LAK ΔSCF on r²SCAN geometries run on a-GaZnO (Ga:Zn = 1:5), Zn atom (with a share of the trapped electrons; neighbours O at 1.95 and 2.13 Å; H at 1.64 Å; nearest metal Zn at 2.40 Å; 1.6 Å from the defect) at an O vacancy holding one H (charge -1; as H on metal; the missing O was bonded to 1 Ga and 3 Zn; nearest metals Zn at 1.6 Å, Zn at 2.2 Å, Zn at 2.2 Å, Ga at 2.3 Å and Zn at 3.3 Å) (remark: not checked against measurements; a learned potential made the glass; it may ionize in a larger cell; metals trap two of the electrons, and in HSE06 such forms are almost never as stable as charge +1; without the cell's charged background, about 0.2 eV higher per unit of positive charge) finished: Zn 2p binding energy relative to the average for zinc in the defect-free film = 0.09 eV
r²SCAN ΔSCF run on amorphous Ga-Zn oxide (Ga:Zn = 1:1), nearest metal to an H on metal at an O vacancy holding one H (charge -1; with two electrons trapped on metals) (remark: not checked against measurements; a learned potential made the glass; without the cell's charged background, about 0.2 eV higher per unit of positive charge; some sites may ionize in a larger cell; some sites aren't minima in HSE06; some sites include a lasting rearrangement of the glass) finished: average Zn 2p binding energy shift for 11 sites occupied by Zn, with respect to the Zn average in the defect-free film = -0.01 eV, minimum Zn 2p core-level shift (CLS) across 11 Zn sites, referenced to the mean Zn binding energy in the defect-free film = -0.48 eV, Zn 2p chemical shift with respect to the average Zn 2p binding energy in the defect-free film, highest of 11 sites where that atom is zinc = 0.55 eV
HSE06 ΔSCF on r²SCAN geometries run on amorphous In-Zn oxide (In:Zn = 2:1), Zn atom (neighbours O at 1.92, 1.95, 1.97 and 2.13 Å; nearest metal Zn at 2.69 Å; 2.83 Å from the defect) at interstitial H (charge +1; as a hydroxyl; nearest metals In at 2.7 Å, In at 2.8 Å, Zn at 2.8 Å, In at 2.9 Å and In at 3.1 Å) (remark: not checked against measurements; a learned potential made the glass; without the cell's charged background, about 0.2 eV higher per unit of positive charge) finished: Zn 2p binding energy relative to the average for zinc in the defect-free film = 0.45 eV